Computed values

## N,N'-dimethyl-2,4-pentanediimine (enamine) adsorbed on α-cristobalite SiO2(101) with 4.9 single silanols per nm², associative (non-dissociative) adsorption at 0.61 nm⁻²
HSE06-D3//r2SCAN+rVV10 results
remark: the same calculation in r2SCAN+rVV10 missed its lab check; at best metastable, as a reacted form is lower in r2SCAN+rVV10
electronic adsorption energy ΔE_ads, exothermic negative: -1.19 eV